Formula & Space group & Case & Theory & Remark & Result \\
\hline
hexafluoroacetylacetone (enol) adsorbed on amorphous Al2O3 with 7.2 F per nm² & - & 0.90 intact molecules per nm² & r2SCAN+rVV10 & one small patch, and a learned potential made the glass; the surface is metastable, as it has a lower form & adsorption-induced deformation energy of the surface 0.65 eV; adsorbate distortion energy 0.54 eV; interaction energy of the deformed adsorbate and surface -2.69 eV; nonlocal correlation contribution to the adsorption energy (dispersion) -0.44 eV \\
amorphous ternary oxide containing indium and zinc in a mole ratio of 2 to 1 & - & Zn atom (bonded to 4 O; 3.84 Å from the defect) at an O vacancy with one H 3.7 Å away (charge -1; as H on metal; the missing O was bonded to 1 In and 2 Zn; the metals nearest to the vacant site are Zn at 1.7 Å, In at 1.8 Å, Zn at 1.8 Å, Zn at 3.0 Å and In at 3.4 Å) & LAK on r2SCAN geometries & such values missed their lab check; a learned potential made the glass; it may ionize in a larger cell; metals trap two of the electrons, and in HSE06 such forms are almost never as stable as charge +1 & QCC C_Q for Zn-67 -29.6 MHz \\
silicon carbodiimide nitride (Si$_{2}$CN$_{4}$) & Aea2 & substitutional Ir on the Si site & DD-RSH-CAM & spin-orbit coupling matters here, and is left out; less sure for a partly filled d or f shell; the carriers may be the host's own; a charge may not be stable & (2+/+) double donor level above the valence band 0.47 eV; (2+/+) double donor level below the conduction band 6.99 eV; (2-/4-) transition level above the valence band 6.24 eV; (2-/4-) transition level below the conduction band 1.21 eV \\
silanol-terminated SiO$_{2}$ (α-cristobalite, (101) face) with 4.9 single ≡Si–OH sites per nm² & - & Cl atom (in ClSb; bonded to Sb; accepting an H bond from O) of the adsorbed product of the step O-SbCl2* + H → O-SbCl* + HCl (earlier: SbCl3 binds at O-H and loses Cl as HCl), adsorption density 0.61 nm⁻² & PBEsol ΔSCF on r2SCAN+rVV10 geometries & its lab check passed, but had no case like this; the product may have lower forms; less sure, as electrons probably drifted into a level that the hole pulls down & E$_{B}$(Cl 2p3/2) (adsorbate-free surface E$_{vac}$ = 0, calibrated to one experimental line) 204.94 eV \\
monoclinic HfO2 & P21/c & Zr on Hf's site next to a vacancy of O, charge -2, on the O site with 4 Hf at 2.14 to 2.25 Å, atom: Hf with 6 O at 2.11 to 2.24 Å, 2.0 Å from the defect & r2SCAN ΔSCF & such values missed their lab check, which had only other elements; the ground state's spin is unsure; the frozen core may make Hf's shifts 10 to 20% too large & Hf 4f initial-state CLS vs. defect-free bulk -1.00 eV \\
bare Cu(100) & - & ordered monolayer of the amine C6H7N (R-NH2 → RNH2*, R = phenyl) & BEEF-vdW on rev-vdW-DF2 geometries & this kind of calculation missed its lab check; at one density or more, not every molecule is bonded to the surface & most favourable monolayer density in terms of energy per molecule (of 3.94, 4.51 and 5.26) 3.94 molecules/nm² \\
O_ad on Cp/Ru(10$\bar{1}$5) with a Cp surface density of 1.8 nm⁻² & - & surface cell area 1.69 nm² & optB88-vdW//rev-vdW-DF2 & the same calculation in rev-vdW-DF2 missed its lab check on clean surfaces; the clean surface's cell may differ in width & change in adsorption energy relative to the clean surface (positive = weaker binding) -0.13 eV \\
Ta(NMe2)5 adsorbed on fluorinated bixbyite Y2O3(111), with 3.1 bridging F per nm² & - & 0.52 intact molecules per nm² & RPBE-D3//r2SCAN+rVV10 & not checked against measurements & ΔE$_{ads}$ (negative means binding) -1.08 eV \\
Mo_Ni at the (011) twin boundary of MnP-type NiSi & - & energetically preferred site, 0.66 nm² of boundary area per solute atom & DFT-r2SCAN & - & solute-to-nearest-Si distance for the Mo solute 2.33 Å; solute-to-nearest-Ni distance for the Mo solute 2.71 Å; Q$_{Bader}$(Mo solute) 0.14 e; Voronoi polyhedral volume of the Mo solute atom 12.8 Å³ \\
F diffusion along the coherent interface of W(001) with TiN(001) & - & coincidence-site match of 1:1 surface cells, θ = 0°, TiN strain 5.9%, 5.9% & DFT-PBEsol & the same calculation in r2SCAN missed its lab check; an idealized interface; metastable, as the host can rebuild around the defect & activation energy Q for diffusion parallel to [010], incl. any defect formation 0.65 eV; activation energy Q for diffusion parallel to [$\bar{1}$00], incl. any defect formation 0.65 eV; activation energy difference relative to bulk diffusion, along the easiest direction -0.40 eV; E$_{a}$,gb(min) − E$_{a}$,bulk + ΔE$_{seg}$ -2.33 eV \\
4H-carborundum & - & defect pair of substitutional Mg on the Si site and substitutional Mg on the Si site, 4H polytype, charge +1, spin 5/2, on the hexagonal site of Si and the quasi-cubic site of Si, about Cs symmetry, nucleus: C with 3 Si at 1.86 Å and 1 Mg at 2.13 Å, 3.48 Å from the atom with the most spin, mean of 2 alike & r2SCAN on HSE06 geometries & - & spin density integrated over the atom's Voronoi cell 0.464 electrons \\
Ga replacing As near the interface of Al$_{2}$O$_{3}$ on As-terminated GaAs(001) & - & 1.5 Å into the GaAs from interface 2, the lower As-terminated (001) face of GaAs against Al2O3, at a site bonded to 1 Al + 1 As + 2 Ga, Fermi level at the VBM of GaAs, against α-Ga and grey As & HISS & one site in one model; includes a wider rearrangement of the stack; not converged with the cell's size; a hybrid's energy for a metal is a doubtful reference; not checked against measurements & formation energy (q = +2) 0.16 eV; formation energy (q = +1) 0.72 eV \\
InGaAs$_{2}$ & - & Ga primary knock-on atom (PKA), CuAu-ordered zinc blende, PKA bonded to 4 As, 144-atom supercell, 0 K, recoil along [0.33 -1 -0.5], 25° from the nearest bond direction, impact parameter 1.0 Å to the As atom 2.3 Å ahead, single trajectory at E$_{PKA}$ = 11.9 eV & RPBE on r2SCAN geometries & not checked against measurements & stored energy of the relaxed damage 3.15 eV \\
anatase-type TiO$_{2}$ with 4 substitutional P and 1 vacancy, all on the Ti sublattice, per 16-formula-unit cell & - & most stable configuration found, fully relaxed cell, P1 symmetry, ideal anatase axes with a ≤ b & DFT (LDA) & the same calculation in r2SCAN+rVV10 missed its lab check & wavenumber of the soft transverse optical phonon polarised along a 441 1/cm; soft TO mode frequency for E ∥ b 97 1/cm; soft-mode frequency (E ∥ c) 410 1/cm; relative weight of the soft mode in the phonon part of the permittivity (E ∥ a) 0.13; proportion of the ionic dielectric response along b arising from the soft phonon 0.17; relative weight of the soft mode in the phonon part of the permittivity (E ∥ c) 0.07 \\
Mo-terminated A15 Mo3Si(001) / 7 F atoms per nm² / Mo2Si-terminated A15 Mo3Si(001) junction & - & lower layer first, close-packed rows parallel & DFT-PBEsol & the same calculation in r2SCAN missed its lab check; an idealized interface; a lower structure may exist & minimum work of separation 2.41 J/m² \\
niobium monoarsenide (NbAs) & I4$_{1}$md & self-supporting film (orientation (112), thickness 1.13 nm), 10-atomic-layer slab with inequivalent surfaces, ordered Cl overlayer adsorbed on the Nb-terminated top at a coverage of 3.2 atoms nm⁻², current in the [11$\bar{1}$] direction at 300 K & PBEsol on rescaled r2SCAN geometries & not checked against measurements; functionals differ widely on its moments & ballistic conductance per unit width for a Fermi level shift of -0.2 eV 1.83 G₀/nm; ballistic conductance per unit width for a Fermi level shift of -0.1 eV 2.77 G₀/nm; ballistic conductance per unit width for a Fermi level shift of +0.1 eV 2.79 G₀/nm; ballistic conductance per unit width for a Fermi level shift of +0.2 eV 2.99 G₀/nm \\
amorphous ternary oxide containing indium and gallium in a mole ratio of 1 to 1 & - & O atom (neighbours Ga at 1.85 Å (which has 5 O), In at 2.19 Å (3 O), In at 2.27 Å (5 O), In at 2.33 Å (6 O); 2.75 Å from the defect) at an O vacancy holding one H (charge +1; as H on metal; the missing O was bonded to 3 In and 1 Ga; nearest metals In at 2.5 Å, In at 2.5 Å, In at 2.7 Å, Ga at 2.7 Å and In at 3.0 Å) & DFT-r2SCAN & such values missed their lab check; a learned potential made the glass; includes a lasting rearrangement of the glass & ¹⁷O C_Q 2.37 MHz; asymmetry η$_{Q}$ of the quadrupole coupling tensor 0.85 \\
monoclinic zirconium(IV) oxide & - & substitutional Pd on the Zr site, M$_{tot}$ = 1 μ_B at q = -1, M$_{tot}$ = 0 μ_B at q = -2, metastable state at q = -2 & DFT-HSE06 & a lower electronic state was found; the host also self-traps holes; such energies were too low in their lab check & vertical emission energy for radiative hole capture at charge state -2 2.12 eV; vertical photoionization energy for hole emission from charge state -1 4.21 eV \\
GaAlSb$_{2}$ & P$\bar{4}$m2 & substitutional Mn on the Ga site, ordered alloy, chemical potentials referenced to the elemental phases & DFT-HSE06 & a hybrid suits this metal reservoir poorly; not checked against measurements & defect formation energy E^f for a mid-gap Fermi level -0.06 eV; equilibrium charge state for a mid-gap Fermi level -1 e; formation energy at the VBM for charge state 0 0.37 eV; formation energy at the VBM for charge state -1 0.48 eV \\
Cl-terminated Si(100)-(2×1) (one Cl per dimer atom) & - & C atom (in C6H18AlN3; bonded to 3 H and N; C-N 1.44 Å; one of 4 alike) of reacted Al(NMe2)3 (turned into C6H18AlClN3 (with Cl from the slab, on Si)), adsorption density 0.85 nm⁻² & PBEsol ΔSCF on r2SCAN+rVV10 geometries & its lab check passed, but had no case like this; other products may be lower & E$_{B}$(C 1s) (adsorbate-free surface E$_{vac}$ = 0, calibrated to one experimental line) 290.00 eV \\
cubic diamond (carbon) & - & defect pair of the vacancy and the vacancy, charge -1, spin 1/2, about Cs symmetry, nucleus: C with 4 C at 1.54 to 1.55 Å, 2.46 Å from the atom with the most spin, mean of 2 alike & DFT-HSE06 & may be spin-contaminated & A(¹³C) principal value (smallest in magnitude) 23.0 MHz; intermediate-magnitude principal value of the ¹³C hyperfine tensor 23.4 MHz; largest-magnitude principal value of the ¹³C hyperfine tensor 33.4 MHz; core spin-polarisation contribution to the ¹³C Fermi contact term -3.08 MHz \\
the reaction TaH2Cp2* → TaH2(Cp)* + (Cp)* on N-terminated ε-TaN(10-11) & - & - & harmonic transition-state theory on optB88-vdW//rev-vdW-DF2 & the same calculation in rev-vdW-DF2 missed its lab check on barriers & common logarithm of the rate constant of the back reaction in s⁻¹ per site, at 300 °C and unit coverages -0.7 \\
Se substituted for the threefold N of a dangling bond backed by two Si and one Al, near the interface of Si$_{3}$N$_{4}$ with the polar faces of Al$_{0.25}$Ga$_{0.75}$N & - & 1.1 Å into a-Si$_{3}$N$_{4}$ from interface 1, where Si$_{3}$N$_{4}$ meets the metal-polar (0001) face of Al$_{0.25}$Ga$_{0.75}$N & DFT-HSE06 & one site in one model; this method missed its lab check & Fermi contact coupling of 14N at the atom carrying the most spin, charge state +1 17.5 MHz \\
nickel monoaluminide (NiAl) & Pm$\bar{3}$m & Ru diffusing by the vacancy mechanism, from substitutional Ru on the Al sublattice plus an Al vacancy, the most stable pair having Ru on an Ni site & DFT-r2SCAN & not checked against measurements; a lower, disordered structure isn't counted; an upper bound; activation energies built on it missed their lab check & 3D migration barrier 2.44 eV; highest saddle-point energy for solute jumps, relative to the most stable solute–vacancy pair 1.34 eV \\
aqueous PAA/HF oxidation of the edge SiH(OH)-Si bond on an H-terminated Si10 cage representing Si(100) & - & +3 explicit H2O, [etchant] = 1 mol/L, preassociated, alternative to the lowest path, stepwise oxidation & ωB97M-V/SMD//B3LYP-D4 & this method missed its lab check & overall free-energy barrier ΔG‡ (25 °C, largest climb from the reactants or any earlier minimum) 84.8 kJ/mol \\
clean gold (111) surface & - & reaction W(CO)6 → W(CO)5* + CO* (dissociative adsorption), 1.16 nm² surface cell & RPBE//r2SCAN+rVV10 & not checked against measurements & adsorption energy before reaction, E(adsorbed) − E(separated) 0.39 eV; E$_{rxn}$ (product vs. separated reactants) 1.63 eV; product energy referenced to the separated reactants, at the energetically preferred site found 1.46 eV \\
Y,W:Hf$_{0.5}$Zr$_{0.5}$O$_{2}$, orthorhombic Pbcn, 6.25% Y + 3.12% W on cation sites & - & no applied stress, one SQS realization with cell contents Zr$_{15}$Hf$_{14}$Y$_{2}$WO$_{64}$ & r2SCAN+rVV10 & - & V per cation 36.85 Å³ \\
polar orthorhombic (Pca21) HfO2 with Al on 6.25% of the cation sites and Mo on 3.12% of the cation sites & - & stress-free, one quasi-random Hf29Al2MoO64 cell, uniform polarization reversal with the polar and spacer layers swapping roles & r2SCAN+rVV10 & - & mean anion–cation relative displacement 0.486 Å; path-averaged dynamical charge of the anion -1.94 e \\
interstitial P in amorphous W$_{4}$N & - & inserted into the largest voids, then relaxed, average over sites & DFT-r2SCAN & not checked against measurements; a learned potential made the glass & E$_{sol}$ vs. bulk P -0.65 eV \\
interstitial C near the interface of Al2O3 on 4H-SiC(0001) & - & 1.7 Å into the 4H-SiC from interface 2, the C face, (000-1), of 4H-SiC against Al2O3, bonded to 2 C at charge +2, bonded to 2 C + 1 Si at charge -2 & DFT-HSE06 & one site in one model; the defect moves or rebonds away from this site & total spin moment in charge state +1 1 μ_B; nearest-neighbour distance of the C atom (C–C), q = +1 1.369 Å; IAO atomic charge of C for the defect in charge state +1 0.00 e; highest Hirshfeld atomic spin density, on C, q = +1 0.32 μ_B \\
the gas-phase ligand exchange SiHBr3 + BH3 → SiH2Br2 + BH2Br & - & - & transition-state theory with Eckart tunneling on r2SCAN-D4//ωB97X-D3(BJ) & not checked against measurements & log₁₀ of the rate coefficient in cm³ molecule⁻¹ s⁻¹ at 100 °C in the high-pressure limit -18.5; log₁₀ of the rate coefficient in cm³ molecule⁻¹ s⁻¹ at 200 °C in the high-pressure limit -17.4; log₁₀ of the rate coefficient in cm³ molecule⁻¹ s⁻¹ at 300 °C in the high-pressure limit -16.7; log₁₀ of the rate coefficient in cm³ molecule⁻¹ s⁻¹ at 400 °C in the high-pressure limit -16.1 \\
oxygen vacancy in amorphous mixed Sn–Zn oxide, metal ratio Sn:Zn = 2:1 & - & average over sites & DD-PBE0 + transition-state theory with r2SCAN prefactors & a learned potential made the glass; not checked against measurements & lg(k/s⁻¹) of lowest-barrier vacancy hopping at 100 °C in charge state +2 3.9; lg(k/s⁻¹) of lowest-barrier vacancy hopping at 250 °C in charge state +2 6.6; lg(k/s⁻¹) of lowest-barrier vacancy hopping at 400 °C in charge state +2 8.1 \\